First-principles data

Compound  Symmetry  Case  Functional  Result  measured
tausonite (SrTiO₃)  -  -  DFT (PBE)  lowest optical phonon frequency at Γ (imaginary shown as negative) -135.0 1/cm; relative permittivity ε_r (electronic contribution, averaged over directions) 6.355  electronic permittivity 6.1 (refractive index squared)
Pb₃S₂Te  I4/mmm  [001] axis strained by -1.5%, remaining dimensions unchanged  HSEsol  computed minimum direct energy gap 0.278 eV  -
LuAlO3  R3c  +1.6% biaxial strain in the (0001) plane, other dimensions held  HSE06@PBE  computed E_g 6.7 eV  -
CaTiCo10  P6/mmm  -1.5% biaxial strain in the (0001) plane  PET-OMat-S (machine-learned potential)  atomic volume 13 Å3/atom  -